DFT results

Q: What does GGA-PBEsol give for a (10-11)-oriented surface of trigonal PtNi2 (P-3m1, trigonal) (8.5 Å film)?
A: The surface energy is 2.37 J m-2.

Q: What does r2SCAN+rVV10 give for trigonal TiTa3Al2C2 (P3m1, trigonal)?
A: The mean density of states in a window of roughly ±0.4 eV centred on E_F is 0.311 states/eV per atom.

Q: What does GGA-PBE give for wurtzite zinc sulphide (P63mc, hexagonal) (remark: doubtful: it includes the strain energy of another functional's geometry)?
A: The formation enthalpy is -0.79 eV per atom.
Experiment gives ZnS (sphalerite, F-43m) a formation enthalpy of -202.9 kJ/mol, or -1.051 eV/atom (298 K).

Task: estimate the GGA-PBEsol result for the (110) surface of diamond-cubic Ge (Fd-3m) (6.0 Å film, hydrogen-capped).
Answer: electron affinity χ 3.43 eV